Computed values

Formula; System; Theory; Remark; Result
La-substituted polar orthorhombic Hf0.5Zr0.5O2 with La on 6.25% of cation sites and 1.56% of the O sites vacant to compensate it; stress-free, one quasi-random Hf15Zr15La2O63 cell; HSE06 on r2SCAN+rVV10 geometries; not checked against measurements; theoretical energy gap (counting any defect levels) 5.0 eV
Ti vacancy in a stack of monoclinic ZrO2(010) between TiN(001) electrodes with 5.5 more O per nm²; 4.3 Å inside the electrode from interface 1, at a site bonded to 6 N, 9.2×10¹³ per cm²; DFT-r2SCAN; "one site in one model; not checked against measurements"; formation energy at the electrode's Fermi level (against hcp Ti) 3.36 eV
gaseous W(CO)5; name: pentacarbonyltungsten; binary-encounter-Bethe (BEB) theory on Hartree-Fock orbitals with an ωB97M-V threshold; "not checked against measurements; its ionization threshold is unsure; Hartree-Fock's electronic state may differ from DFT's"; "total ionization cross section at an incident electron energy of 10 eV 1.11 Å²; total ionization cross section at an incident electron energy of 12 eV 2.22 Å²; total ionization cross section at an incident electron energy of 15 eV 3.56 Å²; total ionization cross section at an incident electron energy of 20 eV 6.09 Å²; total ionization cross section at an incident electron energy of 30 eV 11.6 Å²; total ionization cross section at an incident electron energy of 50 eV 16.6 Å²"
amorphous InGaZnO_x (In/Ga/Zn molar ratio 5/1/3); "Ga atom (bonded to 4 O; 3.20 Å from the defect) at an O vacancy (charge 0; the missing O was bonded to 2 In and 2 Zn; nearest metals Zn at 1.7 Å, Zn at 1.8 Å, In at 2.4 Å, In at 2.7 Å and Zn at 2.7 Å)"; DFT-r2SCAN; "such values missed their lab check; a learned potential made the glass"; "⁷¹Ga quadrupole coupling constant (C_Q) 12.4 MHz; η (EFG) 0.56"